## Ag3PSe4 in I-42m
r²SCAN + SOC results
remark: The undoped crystal's own electrons and holes change the coefficient by 10 μV/K or more up to 10¹⁸ per cm³ at 600 K and up to 10¹⁹ at 900 K, and the second set's often at heavier doping and lower temperature too. Those values, of which some even have their sign reversed, hang on the gap, and on giving electrons and holes the same relaxation time. r2SCAN usually makes a gap too narrow. HSE06 gives these bands a gap of 1.29 eV
undoped electrical conductivity over relaxation time along the a axis at 600 K: 0.017 ×10¹⁸ per Ω m s
undoped electrical conductivity over relaxation time along the a axis at 900 K: 0.23 ×10¹⁸ per Ω m s
intrinsic c-axis conductivity normalised by the relaxation time τ at 600 K: 0.013 ×10¹⁸ per Ω m s
intrinsic c-axis conductivity normalised by the relaxation time τ at 900 K: 0.19 ×10¹⁸ per Ω m s